Calculated properties

clean Si(001)-2×1, band of the symmetric Si-Cl stretch of Cl bonded to Si (mixed with the motion of the slab's own bonds; Si-Si stretch of Si bonded to three Cl and Si; one mode per cell) at the reacting site after the step SiHCl3(g) → SiCl3* + H* (at the two atoms of one dimer (bare Si and bare Si)), 2.4 nm² cell by r2SCAN+rVV10 (remark: the product may have lower forms; less sure, as it couples to atoms that were held) => harmonic wavenumber 375 cm-1, harmonic wavenumber with D in place of H 373 cm-1
4H-SiC (P6_3mc, No. 186), H interstitial defect neighboring a H interstitial defect, 4H polytype, charge 0, C3v symmetry, local vibrational mode: the 3rd highest of 3, mainly a rattling of the whole H2 molecule by HSE06 at r2SCAN's lattice => harmonic wavenumber 1015 cm-1
(2×1)-reconstructed Ge(100) surface with each dimer capped by one OH and one H and all OH on the same side of the row, band of the antisymmetric deformation of CH3 bonded to N (mixed with the antisymmetric deformation of CH3 bonded to C; scissor of CH2 bonded to C and N; 6 modes per cell) at the reacting site after the step O-H* + Hf(NEtMe)4 → O-Hf(NEtMe)3* + HNEtMe, computational cell 1.3 nm² in area by rev-vdW-DF2 (remark: the product may have lower forms) => harmonic wavenumber (intensity-weighted mean) 1436 cm-1
gaseous NiOF, name: fluorooxonickel by ωB97X-D3(BJ) => harmonic wavenumber (mode 1 of 4 in ascending order) 166 cm-1, harmonic wavenumber (mode 2 of 4 in ascending order) 171 cm-1, harmonic wavenumber (mode 3 of 4 in ascending order) 654 cm-1, harmonic wavenumber (mode 4 of 4 in ascending order) 879 cm-1
AlN(10-10), with one NH2 on each top Al and one H on each top N, loss peak (mostly the N-H stretch of weakly hydrogen-bonded NH bonded to three Al) in the infrared difference spectrum (after less before, reacting groups only, field normal to the surface, 20 cm-1 line width) of the step N-H* + Hf(NEtMe)4 → N-Hf(NEtMe)3* + HNEtMe, 0.9 nm² cell by r2SCAN+rVV10 (remark: noisy force constants; the product may have lower forms) => harmonic wavenumber 3293 cm-1
HfO2 (Pca2_1, No. 29), O vacancy defect neighboring a H interstitial defect, charge +1, at a 3-fold site of O, C1 symmetry, local vibrational mode: the 2nd highest of 3 by HSE06 at r2SCAN's lattice (remark: the H fills the vacancy) => harmonic wavenumber 987 cm-1
monoclinic Ga2O3, O self-interstitial neighboring an O self-interstitial, charge +2, at a 3-fold site of O, C1 symmetry, local vibrational mode: the 2nd highest of 2, shared by the defect's O and O by HSE06 at r2SCAN's lattice (remark: its lab check passed, but had no case like this) => harmonic wavenumber 1030 cm-1
SiO2 (amorphous, surface OH: 4.1 nm⁻²), band of the symmetric C-H stretch of CH3 bonded to C (2 modes per cell) at the reacting site after the step O-H* + Hf(NEtMe)4 → O-Hf(NEtMe)3* + HNEtMe, computational cell 1.5 nm² in area by r2SCAN+rVV10 (remark: such values missed their lab check in r2SCAN+rVV10; one small patch, and a learned potential made the glass; the product may have lower forms) => harmonic wavenumber (intensity-weighted mean) 3025 cm-1, anharmonic wavenumber (Morse estimate) 2897 cm-1, harmonic wavenumber with D in place of H 2173 cm-1
InGaZnO4 (P2/m, No. 10), O self-interstitial neighboring an O self-interstitial, Ga and Zn ordered in rows, charge -2, C1 symmetry, local vibrational mode: the highest of 2, mainly a stretch of O-O by DFT-r2SCAN (remark: its lab check passed, but had no case like this; the structure may be metastable in r2SCAN; may depend on the cell's size and k-points) => harmonic wavenumber 885 cm-1, harmonic wavenumber (¹⁸O in place of ¹⁶O at both of the defect's O) 860 cm-1, harmonic wavenumber (¹⁸O in place of ¹⁶O at an O 1.50 Å from the defect's O) 861 cm-1
OH-terminated α-Al2O3(0001) with 15.3 bridging OH nm⁻², band of the bend of OH bonded to two Al (the highest in wavenumber of 3 such; 4 modes per cell) at the reacting site after the step O-H* + MoF6 → O-MoF5* + HF, computational cell 1.4 nm² in area by DFT-PBEsol (remark: such values missed their lab check in r2SCAN+rVV10; the product may have lower forms) => harmonic wavenumber (intensity-weighted mean) 943 cm-1
β-Si3N4, N self-interstitial, charge 0, C1 but nearly Cs symmetry, local vibrational mode: the highest of 2, mainly a stretch of N-N by HSE06 at r2SCAN's lattice => harmonic wavenumber 1600 cm-1
gaseous BH2, name: boron dihydride by ωB97X-D3(BJ) => harmonic wavenumber (mode 1 of 3 in ascending order) 998 cm-1, harmonic wavenumber (mode 2 of 3 in ascending order) 2593 cm-1, harmonic wavenumber (mode 3 of 3 in ascending order) 2760 cm-1
clean Ru(0001) surface, band of the up-and-down vibration of H bonded to three Ru (one mode per cell) at the reacting site before the step Et* + H* → C2H6 (earlier: C2H6 dissociates at a bond to H), computational cell 1.0 nm² in area by DFT-PBEsol (remark: such values missed their lab check in r2SCAN+rVV10) => harmonic wavenumber 1154 cm-1
hydroxylated rutile SnO2(110), with 4.7 terminal OH and 4.7 bridging OH per nm², band of the bend of OH bonded to Sn (6 modes per cell), computational cell 1.3 nm² in area by rev-vdW-DF2 (remark: such values missed their lab check in r2SCAN+rVV10) => harmonic wavenumber (intensity-weighted mean) 922 cm-1
gaseous SbFCl2⁻, doublet, anion of: dichlorofluoroantimony by ωB97X-D3(BJ) => harmonic wavenumber (mode 1 of 6 in ascending order) 44 cm-1, harmonic wavenumber (mode 2 of 6 in ascending order) 85 cm-1, harmonic wavenumber (mode 3 of 6 in ascending order) 198 cm-1, harmonic wavenumber (mode 4 of 6 in ascending order) 226 cm-1, harmonic wavenumber (mode 5 of 6 in ascending order) 246 cm-1, harmonic wavenumber (mode 6 of 6 in ascending order) 586 cm-1
HfZrO4 (Pc, No. 7), Sr-on-Hf substitution neighboring a H interstitial defect, polar orthorhombic phase, Hf and Zr in alternate (001) planes, charge -1, C1 symmetry, local vibrational mode: the 2nd highest of 2, a bend or wag of H across its bond to O by HSE06 at r2SCAN's lattice => harmonic wavenumber 981 cm-1